Calculated properties

Q: What does a mean-field microkinetic model on RPBE//rev-vdW-DF2 (worse than guessing on published processes) give for thermal ALD of Ni2Al3 on Al-terminated Ni2Al3(10-11) using Ni(CH2CHCH2)2, AlCl3 and H2 in sequence (doses: 10 Pa for 2 s then 100 Pa for 10 s then 100 Pa for 10 s, with 5 s purges) (remark: this model missed its lab check; growth from the precursor alone may be false; the precursor already loosens a ligand as it lands; the model has no sink for the precursor's carbon, so any that stays limits growth; saturation is unsure, as dense layers rebuild the surface; no growth of Ni2Al3, with solid C favoured; that may be false, as this functional puts deposition too far uphill)?
A: The net growth per cycle (GPC) of Al at 300 °C is -0.024 atoms/nm² and the net growth per cycle (GPC) of Ni at 300 °C is -0.015 atoms/nm².